First-principles data

We ran r2SCAN+rVV10 on Fm-3m Ni(111) on Pnma ThS2(001) and found that its smallest cross-interface atomic separation is 2.27 Å and its interface dipole potential step ΔV is 0.924 eV.
When a ZrO₂(100) [P4₂/nmc]/Sr₂B₂O₅(101) [P2₁/c] junction is calculated with r2SCAN+rVV10, the interfacial work of separation is 1.55 J/m², the smallest cross-interface atomic separation is 2.22 Å and the interface dipole potential step ΔV is 3.32 eV.
When DyCu₂Al₅ [Immm, no. 71] is calculated with r²SCAN, the r²SCAN adhesion energy per unit area on magnesium (0001) is 1.28 J/m², the γ_int with Mg(0001) (r2SCAN) is 0.37 J/m² and the r2SCAN wetting ratio with Mg(0001) is 1.046.
When the CdSe₁₋ₓTeₓ (x = 0.5)/InₓGa₁₋ₓSb (x = 0.5) heterojunction (substrate: In₀.₅Ga₀.₅Sb(110)) is calculated with HSE06+SOC (remark: this method failed a lab check: barrier for electrons), the conduction-band edge of In₀.₅Ga₀.₅Sb above that of CdSe₀.₅Te₀.₅ is 0.0508 eV.
When WS₂(0001) [P6₃/mmc] covered by Mg(0001) [P6₃/mmc] is calculated with r2SCAN+rVV10 with HSE06 band edges (remark: this method failed a lab check: a barrier's change between two metals on one substrate), the n-type Schottky barrier is 0.510 eV and the p-type Schottky barrier is 0.994 eV.
We ran r²SCAN on a Lu gate electrode on amorphous SiO₂ (remark: a learned potential made the glass) and found that its effective workfunction Φ_eff is 3.29 eV, its vacuum WF of the gate electrode with the dielectric removed is 2.98 eV and its work of separation W_sep without relaxation is 3.99 J/m².
We ran r2SCAN+rVV10 on a Fe₂O₃(0001) [R3̄c]/TeO₂(101) [P4₁2₁2] junction and found that its interfacial work of separation is 1.32 J/m², its smallest cross-interface atomic separation is 1.91 Å and its interface dipole potential step ΔV is -0.0710 eV.
When InP/In0.5Al0.5As0.625P0.375 on InP(001) is calculated with HSE06+SOC, the conduction-band edge of In₀.₅Al₀.₅As₀.₆₂₅P₀.₃₇₅ above that of InP is 0.380 eV, the valence-band edge of InP above that of In₀.₅Al₀.₅As₀.₆₂₅P₀.₃₇₅ is -0.0862 eV, the calculated band gap of InP is 1.38 eV and the calculated band gap of In₀.₅Al₀.₅As₀.₆₂₅P₀.₃₇₅ is 1.68 eV.
When Fm-3m Au(110) on I23 Bi12GeO20(110) is calculated with r2SCAN+rVV10, the smallest cross-interface atomic separation is 2.28 Å and the interface dipole potential step ΔV is 1.24 eV.
We ran r2SCAN+rVV10 on a Na(100) [Im3̄m]/TiIr₃(100) [Pm3̄m] junction, lattice match 4 and found that its interfacial work of separation is 1.72 J/m², its smallest cross-interface atomic separation is 2.81 Å and its contact potential is -2.50 eV.
We ran r2SCAN+rVV10 with HSE06 band edges on the CaSnO₃(100) [Pnma]/CuInS₂(110) [I4̄2d] heterojunction and found that its valence-band edge of CaSnO₃ above that of CuInS₂ is -2.48 eV and its conduction-band edge of CaSnO₃ above that of CuInS₂ is 0.539 eV.
We ran r2SCAN+rVV10 on a TiSi₂(010) [Cmcm]/TiSi(210) [Pnma] junction and found that its interfacial work of separation is 3.18 J/m², its smallest cross-interface atomic separation is 2.41 Å and its contact potential is -0.212 eV.